Simulation summary

At the r2SCAN+rVV10 level, AgZr$_{2}$Se$_{4}$ [Fd-3m] shows an average volume of silver atoms by Bader partitioning of 22.8 Å3, an average volume of zirconium atoms by Bader partitioning of 14.1 Å3 and an average volume of selenium atoms by Bader partitioning of 30.7 Å3.
According to r2SCAN+U, CaCuPu$_{2}$O$_{8}$ [Cmmm] has an average volume of calcium atoms by Bader partitioning of 11.2 Å3, an average volume of copper atoms by Bader partitioning of 9.4 Å3, an average volume of plutonium atoms by Bader partitioning of 14.3 Å3 and an average volume of oxygen atoms by Bader partitioning of 13.6 Å3.
According to r2SCAN+rVV10, RbTaH$_{2}$Cl$_{8}$ [P-1] has an average volume of rubidium atoms by Bader partitioning of 28.9 Å3, an average volume of tantalum atoms by Bader partitioning of 10.7 Å3, an average volume of hydrogen atoms by Bader partitioning of 3.7 Å3 and an average volume of chlorine atoms by Bader partitioning of 31.6 Å3.
According to DFT (r2SCAN), NdIrGe$_{2}$ [Immm] has an average volume of neodymium atoms by Bader partitioning of 19.1 Å3, an average volume of iridium atoms by Bader partitioning of 22.8 Å3 and an average volume of germanium atoms by Bader partitioning of 18.8 Å3.
At the DFT (r2SCAN) level, La$_{5}$MgSn$_{3}$ [P6$_{3}$/mcm] shows an average volume of lanthanum atoms by Bader partitioning of 27.2 Å3, an average volume of magnesium atoms by Bader partitioning of 24.5 Å3 and an average volume of tin atoms by Bader partitioning of 42.3 Å3.
According to DFT (r2SCAN), YNiGa3 [Pnma] has an average volume of yttrium atoms by Bader partitioning of 16.2 Å3, an average volume of nickel atoms by Bader partitioning of 14.6 Å3 and an average volume of gallium atoms by Bader partitioning of 18.2 Å3.
According to DFT (r2SCAN), CaSn$_{3}$(P$_{2}$O$_{7}$)$_{2}$ [P2$_{1}$/c] has an average volume of calcium atoms by Bader partitioning of 12.8 Å3, an average volume of tin atoms by Bader partitioning of 21.6 Å3, an average volume of phosphorus atoms by Bader partitioning of 2.9 Å3 and an average volume of oxygen atoms by Bader partitioning of 15.9 Å3.
At the r2SCAN+rVV10 level, IrAg6Cl12 [R-3, no. 148] shows an average volume of silver atoms by Bader partitioning of 18.6 Å3, an average volume of iridium atoms by Bader partitioning of 14.2 Å3 and an average volume of chlorine atoms by Bader partitioning of 25.0 Å3.
According to r2SCAN+rVV10, CsRbSeS [P3m1] has an average volume of cesium atoms by Bader partitioning of 41.0 Å3, an average volume of rubidium atoms by Bader partitioning of 29.1 Å3, an average volume of selenium atoms by Bader partitioning of 40.9 Å3 and an average volume of sulfur atoms by Bader partitioning of 35.4 Å3.
According to DFT (r2SCAN), HfCoRhSn [F-43m] has an average volume of hafnium atoms by Bader partitioning of 13.1 Å3, an average volume of cobalt atoms by Bader partitioning of 14.0 Å3, an average volume of rhodium atoms by Bader partitioning of 19.6 Å3 and an average volume of tin atoms by Bader partitioning of 18.1 Å3.
According to DFT (r2SCAN), LaTeF [P-6m2] has an average volume of lanthanum atoms by Bader partitioning of 20.6 Å3, an average volume of tellurium atoms by Bader partitioning of 39.8 Å3 and an average volume of fluorine atoms by Bader partitioning of 12.7 Å3.
According to DFT (r2SCAN), AgTeO$_{3}$ [P2$_{1}$/m] has an average volume of silver atoms by Bader partitioning of 19.0 Å3, an average volume of tellurium atoms by Bader partitioning of 11.8 Å3 and an average volume of oxygen atoms by Bader partitioning of 12.8 Å3.
According to r2SCAN+rVV10, Ba$_{2}$PdCuBi$_{2}$ [P-6m2] has an average volume of barium atoms by Bader partitioning of 28.7 Å3, an average volume of palladium atoms by Bader partitioning of 27.5 Å3, an average volume of copper atoms by Bader partitioning of 22.4 Å3 and an average volume of bismuth atoms by Bader partitioning of 38.8 Å3.
At the DFT (r2SCAN) level, NiPd$_{2}$Zn$_{4}$ [I4/mmm] shows an average volume of nickel atoms by Bader partitioning of 13.6 Å3, an average volume of palladium atoms by Bader partitioning of 16.8 Å3 and an average volume of zinc atoms by Bader partitioning of 13.2 Å3.
According to DFT (r2SCAN), HfCr$_{3}$Pt$_{12}$ [P4/mmm] has an average volume of hafnium atoms by Bader partitioning of 11.1 Å3, an average volume of chromium atoms by Bader partitioning of 9.6 Å3 and an average volume of platinum atoms by Bader partitioning of 16.9 Å3.
At the DFT (r2SCAN) level, Zr$_{4}$CuGa$_{3}$ [Pmm2] shows an average volume of zirconium atoms by Bader partitioning of 16.4 Å3, an average volume of copper atoms by Bader partitioning of 20.3 Å3 and an average volume of gallium atoms by Bader partitioning of 21.7 Å3.
According to r2SCAN+rVV10, Y8SiAs3Te4 [R-3m] has an average volume of yttrium atoms by Bader partitioning of 16.3 Å3, an average volume of silicon atoms by Bader partitioning of 34.9 Å3, an average volume of arsenic atoms by Bader partitioning of 34.2 Å3 and an average volume of tellurium atoms by Bader partitioning of 40.0 Å3.
At the DFT (r2SCAN) level, CaCuN [C2/c] shows an average volume of calcium atoms by Bader partitioning of 13.2 Å3, an average volume of copper atoms by Bader partitioning of 16.8 Å3 and an average volume of nitrogen atoms by Bader partitioning of 16.2 Å3.
According to r2SCAN+rVV10, SmK2P2S7 [C2, no. 5] has an average volume of potassium atoms by Bader partitioning of 21.6 Å3, an average volume of samarium atoms by Bader partitioning of 17.8 Å3, an average volume of phosphorus atoms by Bader partitioning of 10.2 Å3 and an average volume of sulfur atoms by Bader partitioning of 31.3 Å3.
According to r2SCAN+rVV10, C13H17BrCl2N2OPtS [P-1] has an average volume of nitrogen atoms by Bader partitioning of 11.4 Å3, an average volume of hydrogen atoms by Bader partitioning of 6.2 Å3, an average volume of platinum atoms by Bader partitioning of 21.7 Å3, an average volume of carbon atoms by Bader partitioning of 10.2 Å3, an average volume of oxygen atoms by Bader partitioning of 17.9 Å3 and an average volume of sulfur atoms by Bader partitioning of 10.2 Å3.
At the r2SCAN+rVV10 level, ReBrCl6 [C2/c] shows an average volume of rhenium atoms by Bader partitioning of 12.4 Å3, an average volume of bromine atoms by Bader partitioning of 30.2 Å3 and an average volume of chlorine atoms by Bader partitioning of 28.2 Å3.
According to r2SCAN+rVV10, Sr$_{2}$As [Pnnm] has an average volume of strontium atoms by Bader partitioning of 32.3 Å3 and an average volume of arsenic atoms by Bader partitioning of 57.6 Å3.
According to DFT (r2SCAN), LaY$_{2}$In [Immm] has an average volume of lanthanum atoms by Bader partitioning of 31.0 Å3, an average volume of yttrium atoms by Bader partitioning of 26.6 Å3 and an average volume of indium atoms by Bader partitioning of 41.4 Å3.
According to r2SCAN+U, InGaMo$_{2}$O$_{8}$ [P-3m1] has an average volume of indium atoms by Bader partitioning of 26.1 Å3, an average volume of gallium atoms by Bader partitioning of 6.7 Å3, an average volume of molybdenum atoms by Bader partitioning of 11.3 Å3 and an average volume of oxygen atoms by Bader partitioning of 17.2 Å3.
According to r2SCAN+rVV10, Ge4P3 [R-3m] has an average volume of germanium atoms by Bader partitioning of 16.5 Å3 and an average volume of phosphorus atoms by Bader partitioning of 19.9 Å3.
According to DFT (r2SCAN), Hf$_{3}$CuAl$_{3}$Ge$_{2}$ [P-62m] has an average volume of hafnium atoms by Bader partitioning of 15.3 Å3, an average volume of copper atoms by Bader partitioning of 22.6 Å3, an average volume of aluminum atoms by Bader partitioning of 10.0 Å3 and an average volume of germanium atoms by Bader partitioning of 25.4 Å3.
According to DFT (r2SCAN), PbCeF6 [P2/c] has an average volume of lead atoms by Bader partitioning of 20.9 Å3, an average volume of cerium atoms by Bader partitioning of 14.5 Å3 and an average volume of fluorine atoms by Bader partitioning of 14.3 Å3.
According to DFT (r2SCAN), Ca$_{2}$MgPt$_{2}$ [C2/c] has an average volume of calcium atoms by Bader partitioning of 14.6 Å3, an average volume of magnesium atoms by Bader partitioning of 9.5 Å3 and an average volume of platinum atoms by Bader partitioning of 36.4 Å3.
According to DFT (r2SCAN), Na$_{2}$Zn(CO$_{3}$)$_{2}$ [R-3] has an average volume of sodium atoms by Bader partitioning of 8.1 Å3, an average volume of zinc atoms by Bader partitioning of 8.7 Å3, an average volume of carbon atoms by Bader partitioning of 3.1 Å3 and an average volume of oxygen atoms by Bader partitioning of 13.8 Å3.
According to DFT (r2SCAN), Y$_{2}$Zn$_{2}$Si$_{3}$ [Cmcm] has an average volume of yttrium atoms by Bader partitioning of 15.6 Å3, an average volume of zinc atoms by Bader partitioning of 15.8 Å3 and an average volume of silicon atoms by Bader partitioning of 21.6 Å3.
According to DFT (r2SCAN), Sr3Zn2Ge3 [Cmcm] has an average volume of strontium atoms by Bader partitioning of 20.2 Å3, an average volume of zinc atoms by Bader partitioning of 20.0 Å3 and an average volume of germanium atoms by Bader partitioning of 31.2 Å3.
At the r2SCAN+rVV10 level, SeIBr [Cm] shows an average volume of selenium atoms by Bader partitioning of 27.6 Å3, an average volume of iodine atoms by Bader partitioning of 42.6 Å3 and an average volume of bromine atoms by Bader partitioning of 38.6 Å3.